r²SCAN+rVV10 with HSE06 band edges run on wurtzite CdSe, Mo_{Cd} (remark: spin-orbit coupling matters here, and is left out; less sure for a partly filled d or f shell) finished: transition level above valence band (+2/+1) = 0.97 eV, transition level below conduction band (+2/+1) = 0.61 eV, transition level above valence band (+1/0) = 1.55 eV, transition level below conduction band (+1/0) = 0.03 eV
r²SCAN+rVV10 run on Ru_3/hydroxylated α-Al2O3(0001) with 15.3 μ-OH per nm², lowest form found, unreacted with the surface (remark: this method missed its lab check; rests on an intact structure that is metastable against reacting with the surface) finished: binding energy per atom against isolated adatoms (positive if bound) = 1.83 eV, energy to detach one atom as an isolated adatom = 2.88 eV
RPBE//r²SCAN+rVV10 run on Cl-substituted hydroxylated hexagonal La2O3(0001) (rearranged OH termination, 7.5 OH replaced per nm²), removal of one surface atom as LaCl3(g), 1.20 nm² cell (remark: not checked against measurements; a rebuilt layer, which a real surface needn't reach; an upper bound) finished: removal energy (at the easiest site found, with any ligands taken from the surface) = 2.31 eV
LAK on r²SCAN geometries run on amorphous In-Ga-Zn oxide (In:Ga:Zn = 1:3:6), Zn atom (bonded to 5 O; 2.93 Å from the defect) at interstitial H (charge -1; as a hydroxyl; nearest metals Zn at 2.3 Å, Zn at 2.4 Å, Ga at 2.4 Å, Zn at 2.7 Å and Zn at 2.9 Å) (remark: such values missed their lab check; a learned potential made the glass; metals trap two of the electrons, and in HSE06 such forms are almost never as stable as charge +1) finished: quadrupole coupling C_Q of ⁶⁷Zn = 22.6 MHz
r²SCAN on r²SCAN+rVV10 geometries run on bare monoclinic-phase ZrO2 (-111) substrate, Si atom (in SiH3; bonded to 3 H, and to 2 Zr of the surface) of reacted Si2H6 (split into SiH3 (on O) and SiH3 (on Zr)), coverage 0.75 per nm² (remark: other products may be lower) finished: Bader charge of Si (ground state) = 1.48 e, Bader charge of Si (with the core hole, counting its charge) = 0.95 e, adsorbate's gain of Bader electrons with the core hole (which overstates the charge transfer) = 0.37
HSE06 ΔSCF on r²SCAN+rVV10 geometries run on amorphous InGaZnO4 with 6.9 OH per nm², surface O atom (bonded to Ga, and to Ta of the adsorbate; 1.0 Å below the adsorbate-free surface's top heavy atom) beside reacted TaCl5 (split into Cl4Ta (on In and O) and Cl (on Ga)), coverage 0.86 per nm² (remark: its lab check passed, but had no case like this; one small patch, and a learned potential made the glass; the surface is metastable, as it has a lower form; other products may be lower) finished: core-level O 1s binding energy (from the vacuum level of the adsorbate-free surface, calibrated to one measured line) = 535.36 eV, core-level O 1s binding-energy shift (relative to the substrate's own line) = 0.83 eV
RPBE ΔSCF on r²SCAN+rVV10 geometries run on RuAl(110) (clean surface), F atom (in F3S; bonded to S; one of 3 alike) of reacted SF6 (split into F3S (on Ru), 2 × F (on Al and Ru) and F (on Al)), coverage 1.00 per nm² (remark: not checked against measurements; other products may be lower) finished: core-level F 1s binding-energy shift (relative to F bonded to S in gaseous SF6, after adding the adsorbate-free surface's work function) = -4.15 eV
harmonic transition-state theory on r²SCAN+rVV10//rev-vdW-DF2 run on the reaction Si2H6* + Cl* → SiH3SiH2* + HCl* on Si-terminated hexagonal MoSi2(10-11) (remark: the same calculation in rev-vdW-DF2 missed its lab check on barriers) finished: log10 of the forward rate constant in s⁻¹ (200 °C, per site at unit coverages) = -5.9, log10 of the forward rate constant in s⁻¹ (300 °C, per site at unit coverages) = -2.7, log10 of the forward rate constant in s⁻¹ (400 °C, per site at unit coverages) = -0.5
r²SCAN+rVV10 run on N2 on amorphous SiO2 with 4.1 OH/nm², coverage 0.69 per nm², intact (remark: this method missed its lab check; one small patch, and a learned potential made the glass; the surface is metastable, as it has a lower form) finished: adsorption energy (negative if bound) = -0.23 eV
ωB97M-V//ωB97X-D3(BJ) run on gaseous SnH2(SiH3), name: dihydrido(silyl)tin finished: Sn 5p share of the extra electron's orbital in the relaxed anion = 62 %, Sn 5s share of the extra electron's orbital in the relaxed anion = 20 %, H 1s share of the extra electron's orbital in the relaxed anion = 9 %, Si 3p share of the extra electron's orbital in the relaxed anion = 7 %, root-mean-square radius of the extra electron's orbital in the relaxed anion = 2.0 Å
HSE06 (partly with r²SCAN force constants) + T-matrix and Boltzmann transport run on cubic diamond (carbon), substitutional manganese atom, q = -1, no scattering by free electrons or holes (remark: the same calculation in r2SCAN missed its lab check on dopants that give free carriers; from a small supercell, whose images affect the defect strongly) finished: lattice thermal conductivity at 300 K (1e17 defects/cm³) = 2590 W/(m K), lattice thermal conductivity at 300 K (1e18 defects/cm³) = 2410 W/(m K), lattice thermal conductivity at 300 K (1e19 defects/cm³) = 1680 W/(m K), lattice thermal conductivity at 300 K (1e20 defects/cm³) = 665 W/(m K)
r2SCAN meta-GGA run on amorphous Ga-Zn-O with Ga:Zn = 1:1, O atom (bonded to 3 Ga; 3.14 Å from the defect) at an O vacancy (charge +2; the missing O was bonded to 2 Ga and 1 Zn; nearest metals Zn at 2.7 Å, Ga at 2.7 Å, Ga at 3.1 Å, Zn at 3.7 Å and Ga at 3.8 Å) (remark: such values missed their lab check; a learned potential made the glass) finished: quadrupole coupling C_Q of ¹⁷O = 3.73 MHz, field-gradient asymmetry η = 0.48